First-principles data

WC+SOC run on CrRe2 (P-3m1) finished: density of states within about 0.2 eV of the Fermi level = 1.090 states/eV per atom, mean Fermi velocity = 4.032 10⁵ m/s
optB88-vdW run on GaInNAs (P3m1) (remark: without LO-TO splitting) finished: top optical phonon = 565 cm-1
PBE+D3(BJ) run on Hg2CaSb2 (I4/mmm) finished: density = 7.950 g/cm³, mean distance to the nearest neighbour = 2.978 Å, lattice constant a = 4.195 Å, mean distance from the Sb site to its first shell of neighbours = 2.835 Å
MACE-MPA-0+D3(BJ) (machine-learned potential) run on Al4PAsSb2 (Cm), +2% equibiaxial strain in (100), other strain components zero finished: energy relative to the unstrained cell = 9.737 meV/atom, mean in-plane stress, positive in tension = 3.001 GPa
GGA-PBEsol run on Cd3HgS2Se2 (P3m1), +3% equibiaxial strain in (0001), other strain components zero finished: mean distance to the nearest neighbour = 2.616 Å, shortest distance from Hg to its first shell of neighbours = 2.593 Å, longest distance from Hg to its first shell of neighbours = 2.627 Å
r²SCAN run on Ti2NbSr3O9 (P4/mmm) finished: calculated band gap = 0.00 eV
GGA-PBEsol run on ZrHf5N6 (P2/m), uniaxial strain ∥ [010]: -1% finished: density of states within about 0.4 eV of the Fermi level = 0.288 states/eV per atom, energy relative to the unstrained cell = 1.340 meV/atom, uniaxial stress, positive in tension = -3.669 GPa
LDA run on h-tungsten trioxide (P6/mmm) finished: bulk modulus = 193 GPa; vs observed: WO3 (P21/c): bulk modulus = 27 GPa
MACE-MPA-0 (machine-learned potential) run on MgMn6Ga6 (P6/mmm) finished: shear modulus (Hill average) = 43.55 GPa, Young's modulus (Hill average) = 110.7 GPa, elastic constant C11 = 131.6 GPa, elastic constant C12 = 58.33 GPa, elastic constant C13 = 33.48 GPa, elastic constant C33 = 217.7 GPa
GFN1-xTB (tight binding) run on ordered Ge0.5Si0.5C (P-4m2), -2.25% equibiaxial strain in (001), other strain components zero finished: calculated smallest direct gap = 3.272 eV
GGA-PBE run on zirconium cobalt hydride (Cmcm), +3% equibiaxial strain in (001), other strain components zero finished: mean distance to the nearest neighbour = 1.774 Å, shortest distance from Zr to its first shell of neighbours = 2.182 Å, longest distance from Zr to its first shell of neighbours = 2.245 Å
GGA-PBE run on NaSb (P2_1/c), uniaxial strain ∥ [100]: -1.5% finished: hole mass (harmonic mean over directions) = 0.607 m_e, energy relative to the unstrained cell = 0.446 meV/atom, uniaxial stress, positive in tension = -0.237 GPa
GGA-PBEsol run on YScTa2O8 (P2), +1.6% biaxial strain in the (001) plane (remark: doubtful) finished: mean electron mass = 2.00 m_e
LDA run on NiFe (R-3m) finished: calculated band gap = 0.00 eV
PBE+D3(BJ) run on FeTaS4 (P-6m2), -3% biaxial strain in the (0001) plane finished: strain normal to the (0001) plane = 1.394 %
HSE06 run on barium manganite (R3m), +4.5% equibiaxial strain in (0001), other strain components zero finished: calculated band gap = 3.02 eV